Within r2SCAN molecular dynamics, the recoil ejection of Cl from the surface of α-cristobalite SiO2(101) with 4.9 Cl per nm² (kick along the outward normal to the Cl atom, which has 1 Cl-Si bond to the surface and is outermost, 1.63 nm² cell at 0 K, one trajectory after a recoil of 5.918 eV) is found to have a force pulling the Cl back (at 9.56 fs) of 3.44 eV/Å, a force pulling the Cl back (at 21.3 fs) of 3.06 eV/Å, a force pulling the Cl back (at 36.59 fs) of 2.32 eV/Å, a force pulling the Cl back (at 54.59 fs) of 1.13 eV/Å and a force pulling the Cl back (at 84.59 fs) of 0.53 eV/Å.
The recoil ejection of Cl from the surface of H-capped Si(111) (one H per first-layer Si) functionalized with 5.2 Cl per nm² by displacement of H (individual trajectory of chlorine recoiling perpendicularly outward from the very top of the slab, initial kinetic energy 4.949 eV, 1 Cl–Si bond to the surface, 0 K, 1.15 nm² cell) was studied in r2SCAN molecular dynamics, where its force pulling the Cl back (at 10.27 fs) equals 2.76 eV/Å, its force pulling the Cl back (at 22.85 fs) equals 2.35 eV/Å, its force pulling the Cl back (at 38.25 fs) equals 1.81 eV/Å, its force pulling the Cl back (at 58.05 fs) equals 0.92 eV/Å and its force pulling the Cl back (at 84.45 fs) equals 0.29 eV/Å.
The recoil ejection of Cl from the surface of tungsten (110) (clean starting surface, added chlorine coverage 7.1 nm⁻²) (outward normal impulse on an outermost chlorine atom bound to the surface via 3 tungsten neighbors, recoil energy 4.3 eV, one trajectory in a 0.85 nm² simulation cell at 0 K) was studied in r2SCAN molecular dynamics (remark: the fragment may still share charge with the slab where its flight was stopped), where its force pulling the Cl back (at 10.65 fs) equals 1.81 eV/Å, its force pulling the Cl back (at 23.43 fs) equals 1.70 eV/Å, its force pulling the Cl back (at 38.42 fs) equals 1.30 eV/Å, its force pulling the Cl back (at 53.03 fs) equals 0.90 eV/Å, its force pulling the Cl back (at 73.34 fs) equals 0.54 eV/Å and its force pulling the Cl back (at 96.33 fs) equals 0.22 eV/Å.
Within r2SCAN molecular dynamics, the recoil ejection of Cl from the surface of Cu(100), with half a layer of Cl in fourfold hollows (c(2×2)) (outward normal impulse on an outermost chlorine atom bound to the surface via 4 copper neighbors, recoil energy 3.755 eV, one trajectory in a 1.01 nm² simulation cell at 0 K) (remark: the fragment may still share charge with the slab where its flight was stopped) is found to have a force pulling the Cl back (at 13.28 fs) of 1.68 eV/Å, a force pulling the Cl back (at 24.74 fs) of 1.62 eV/Å, a force pulling the Cl back (at 40.91 fs) of 1.22 eV/Å, a force pulling the Cl back (at 60.56 fs) of 0.77 eV/Å, a force pulling the Cl back (at 79.95 fs) of 0.39 eV/Å and a force pulling the Cl back (at 106.24 fs) of 0.23 eV/Å.
The recoil ejection of Cl from the surface of initially clean TiN(100) with 11.2 Cl atoms added per nm² (individual trajectory of chlorine recoiling perpendicularly outward from the very top of the slab, initial kinetic energy 3.312 eV, 1 Cl–Ti bond to the surface, 0 K, 0.71 nm² cell) was studied in r2SCAN molecular dynamics (remark: the fragment may still share charge with the slab where its flight was stopped), where its force pulling the Cl back (at 14.25 fs) equals 2.13 eV/Å, its force pulling the Cl back (at 27.6 fs) equals 1.69 eV/Å, its force pulling the Cl back (at 47.24 fs) equals 0.85 eV/Å and its force pulling the Cl back (at 72.51 fs) equals 0.25 eV/Å.
The recoil ejection of Cl from the surface of ruthenium (0001) (clean starting surface, added chlorine coverage 1.3 nm⁻²) (outward normal impulse on an outermost chlorine atom bound to the surface via 3 ruthenium neighbors, recoil energy 4.048 eV, one trajectory in a 0.76 nm² simulation cell at 0 K) was studied in r2SCAN molecular dynamics, where its force pulling the Cl back (at 12.99 fs) equals 2.03 eV/Å, its force pulling the Cl back (at 24.35 fs) equals 1.91 eV/Å, its force pulling the Cl back (at 40.87 fs) equals 1.41 eV/Å, its force pulling the Cl back (at 62 fs) equals 0.89 eV/Å and its force pulling the Cl back (at 83.69 fs) equals 0.43 eV/Å.